Computed values

* Hf2NbVN4 in Cm, monoclinic, (010) face, t_film = 4.7 Å: optPBE-vdW work function φ 3.88 eV
* MgZr2Pt, (110) film, about 12 Å thick, with Cd for the outermost Mg: DFT (r2SCAN) work function φ 3.97 eV
* tin (Sn), (110) thin film, thickness of about 8 Å, with substitution of the outermost Sn by Ge: BLYP work function φ 3.71 eV
* GeSiC in I41md, (110) surface, 3.6 Å film: r2SCAN+SOC work function φ 4.69 eV
* Ca2Pd2Cu in Fdd2, orthorhombic, (100) face, t_film = 4.8 Å: vdW-DF-cx work function φ 2.87 eV
* Nb4Mo in I4/m, tetragonal, (110) face, t_film = 15.4 Å: hybrid DFT (HSE06) work function φ 3.65 eV
* Zr6AlO in R-3, (11-20) surface, 4.2 Å film: HISS work function φ 3.58 eV
* Zr3RuRh2 in P-3m1, (10-10) surface, 8.0 Å film: hybrid DFT (HSE06) work function φ 3.56 eV
* Ti2Te in I4/mmm, tetragonal, (001) face, t_film = 13.1 Å: hybrid DFT (HSE06) work function φ 4.12 eV
* SrMgAuAg in R3m, rhombohedral, (11-20) face, t_film = 14.0 Å: DFT-PBEsol work function φ 3.51 eV
* La5InSe4 in I4/m, tetragonal, (100) face, t_film = 9.7 Å: r2SCAN+SOC work function φ 2.68 eV
* Y3Se2 in R-3c, rhombohedral, (10-11) face, t_film = 11.3 Å: HISS work function φ 3.00 eV
* Y6Zn5Al in Cmmm, orthorhombic, (010) face, t_film = 22.5 Å: hybrid DFT (HSE06) work function φ 3.54 eV
* TaNb2O6 in P4_2/mnm, tetragonal, (001) face, t_film = 4.4 Å: r2SCAN+D3(BJ) work function φ 2.88 eV
* WCuAl in P3_112, trigonal, (11-20) face, t_film = 8.8 Å: HISS work function φ 4.44 eV
* Ti4WCo3 in P4/mmm, tetragonal, (110) face, t_film = 4.3 Å: hybrid DFT (HSE06) work function φ 4.15 eV
* MgScNi in P4/mmm, tetragonal, (110) face, t_film = 6.7 Å: DFT (LDA) work function φ 3.73 eV
* Ta2AuAl, (110) film, about 8 Å thick, with Sn for the outermost Al: DFT (r2SCAN) work function φ 4.45 eV
* vanadium disulfide (VS2) in Cmce, orthorhombic, free-standing 2D crystal, layer count 4: rev-vdW-DF2 work function φ 6.20 eV
* Ta5Pt in Cmmm, orthorhombic, (010) face, t_film = 13.5 Å: DFT (r2SCAN) work function φ 4.64 eV
* Pt4AgCu5 in P4/mmm, (101) surface, 10.8 Å film: HISS work function φ 4.88 eV
* Pd7Cu4In in P-1, triclinic, (001) face, t_film = 19.8 Å: hybrid DFT (HSE06) work function φ 4.78 eV
* HfPd2Sn, (110) thin film, slab thickness of about 9 Å: DFT (r2SCAN) work function φ 4.25 eV
* SrMnSi, (100) film, about 10 Å thick (on the ordered crystal's own axes), with La for the outermost Sr: DFT (r2SCAN) (remark: doubtful) work function φ 3.02 eV
* silver tetrachloroaurate (AgAuCl4), lead-for-silver substitution in a sheet, 1 out of 6: DFT (LDA) work function φ 6.06 eV
* Sc2MnRh3 in Cmmm, orthorhombic, (010) face, t_film = 6.6 Å: DFT-PBEsol work function φ 4.17 eV
* Mn2CoZn, (110) film, about 8 Å thick, with Mg for the outermost Zn: DFT-PBEsol work function φ 3.63 eV
* CaAuZn2, (010) thin film, film thickness ~10 Å, plane indexed on the ordered lattice, Li replacing the outermost Ca atoms: BEEF-vdW work function φ 3.88 eV
* ZrNbCAs in P-3m1, trigonal, (11-20) face, t_film = 6.7 Å: DFT-PBEsol (remark: doubtful: the differences between the cells may be largely numerical noise or rounding) work function φ 3.95 eV
* Ba2Pd6AlSb in R-3m, (11-20) surface, 13.7 Å film: optB88-vdW (remark: doubtful: the cells may differ in a second way, such as a distortion that only some of them made, so their differences needn't come from the stated change) work function φ 4.10 eV
* MgPd5Zn2 in I4/mmm, (100) surface, 10.2 Å film: DFT (r2SCAN) work function φ 4.49 eV
* RhCu5 in P4/mmm, tetragonal, (110) face, t_film = 3.7 Å: hybrid DFT (HSE06) work function φ 4.65 eV